Task: estimate the r2SCAN+U result for β′-molybdic oxide in P21/c (remark: without LO-TO splitting).
Answer: top zone-centre optical mode 1029 cm^-1
Experimentally, MoO3 (Pnma) has a highest zone-centre phonon of 996 cm⁻¹ (298 K, b_u Mo-O stretch, infrared).

Task: estimate the r²SCAN result for Li2Ni9Si3O16 in Cm.
Answer: net spin moment 0.00 μB/atom

Task: estimate the r²SCAN result for BaPb in Cmcm.
Answer: volume per atom 41.8 Å3/atom

Task: estimate the r²SCAN result for bismuth iron chromium oxide in P21.
Answer: maximum local magnetic moment 3.80 Bohr magnetons, magnetisation μ0M 0.00 T and energy change from FM to the most stable non-FM ordering -87 meV per magnetic atom

Task: estimate the r²SCAN result for LaPd2PtB in P4mm.
Answer: density 11.05 g/cm3, energy relative to competing phases 8 meV atom⁻¹, cohesion energy 5.61 eV/atom and electronic DOS g(EF) 0.17 per eV per atom

Task: estimate the HISS result for GaAlN2 in Pna21.
Answer: theoretical Eg (HISS) 5.32 eV and theoretical excess of the smallest direct bandgap over the fundamental bandgap at the HISS level 0.00 eV

Task: estimate the r2SCAN+U result for V2Mo2O11 in C2/m.
Answer: density 3.75 g/cm3, energy relative to competing phases 107 meV atom⁻¹ and electronic DOS g(EF) 0.10 per eV per atom

Task: estimate the GGA-PBEsol result for Na3PO4 in Pmn21.
Answer: density 2.48 g/cm3 and energy relative to competing phases -133 meV atom⁻¹